Calculated properties

With r2SCAN+rVV10, we obtain for KCdZn2B2O6F in P-31c, trigonal a volumetric mass density of 4.27 g/cm3, an E_hull (compound itself excluded from the hull) of -11 meV/atom and an energy of cohesion of 4.98 eV per atom.
With DFT (r2SCAN), we obtain for Ti3B4 in Immm, orthorhombic a volumetric mass density of 4.58 g/cm3, an E_hull (compound itself excluded from the hull) of -3 meV/atom, an energy of cohesion of 6.52 eV per atom and a DOS at the Fermi level of 0.30 per eV per atom. As measured, it has a density of 4.56 g/cm³ (orthorhombic, theoretical (X-ray) density).
Calculations on V2CrS4 in C2/m, monoclinic with DFT (r2SCAN) yield a volumetric mass density of 4.08 g/cm3, an E_hull (compound itself excluded from the hull) of 16 meV/atom, an energy of cohesion of 4.73 eV per atom and a DOS at the Fermi level of 0.03 per eV per atom.
Calculations on CaHgSn2P4 in I-4 with r2SCAN+rVV10 yield a volumetric mass density of 4.64 g/cm3, an E_hull (compound itself excluded from the hull) of 153 meV/atom and an energy of cohesion of 3.26 eV per atom.
With DFT (r2SCAN), we obtain for SrLaMnNbO6 in Pc a volumetric mass density of 5.93 g/cm3, an E_hull (compound itself excluded from the hull) of -19 meV/atom and an energy of cohesion of 6.35 eV per atom.
Calculations on lithium zinc thiophosphate in I-4, tetragonal with DFT (r2SCAN) yield a volumetric mass density of 2.57 g/cm3, an E_hull (compound itself excluded from the hull) of -11 meV/atom and an energy of cohesion of 3.40 eV per atom.
With DFT (r2SCAN), we obtain for CuCa4 in C2/m, monoclinic a volumetric mass density of 2.13 g/cm3, an E_hull (compound itself excluded from the hull) of 48 meV/atom, an energy of cohesion of 2.45 eV per atom and a DOS at the Fermi level of 0.81 per eV per atom.
With DFT (PBEsol), we obtain for zinc blende cobalt mononitride a volumetric mass density of 6.55 g/cm3, an E_hull (compound itself excluded from the hull) of 24 meV/atom and a DOS at the Fermi level of 0.71 per eV per atom.